Computed values

| formula | case | functional | remark | result |
|---|---|---|---|---|
| GaN(0001), with three F for every four top Ga atoms | etch step *GaF2 + *N + HF(g) + HF(g) → *GaF2-F + *N-H + HF(g) (HF splitting its H-F bond over GaF2 and N, with a second HF as the proton's relay), 1.05 nm² cell | r²SCAN+rVV10 | not checked against measurements; a barrierless path may exist; a higher saddle may lie on the way; other bonds change too; the polar slab has an unscreened field; the product isn't quite the equation's; the saddle covers only a later part of the step; the saddle covers only part of the step | reverse barrier from the adsorbed products 0.75 eV |
| (01-12) face of α-AlF3 after addition of one AlF3 formula unit | ligand transfer F* + AlCl(CH3)2 → CH3* + AlFCl(CH3), which hands CH3 to the added Al atom (originally bonded to 5 F; already with 2 CH3 in place of as many F), surface unit cell of 1.92 nm² | r²SCAN+rVV10 | this method missed its lab check on barriers; a higher saddle may lie on the way; other bonds change too | reverse barrier from the adsorbed products 1.20 eV; maximum energy climb along the path through desorption, from any state to a later one 2.46 eV |
| otherwise hydrogen-covered silicon (110) surface | reaction SiH3* + H* → SiH2* + H2(g) (elimination from an adsorbed fragment; the group's H leaves with the other site's H) at two bonded surface atoms (Ge-SiH3 and Ge-H), surface cell area 1.25 nm² | RPBE//r²SCAN+rVV10 | not checked against measurements; may be too high, as the path was followed without spin; the path's product lies well above the lowest | reverse barrier from the adsorbed products 0.45 eV |
| V_O near the Al2O3/In0.5Ga0.5As(001) interface (As-terminated In0.5Ga0.5As) | 1.0 Å into the amorphous Al2O3 from interface 1, the upper As-terminated (001) face of In0.5Ga0.5As against Al2O3, total charge 0, reaction: the O vacancy + H2 → 2 H on its cations | r²SCAN+rVV10 | one path at one site in one model; the products have a lower arrangement; not checked against measurements | activation energy of the reverse reaction 1.28 eV; reaction energy -0.76 eV |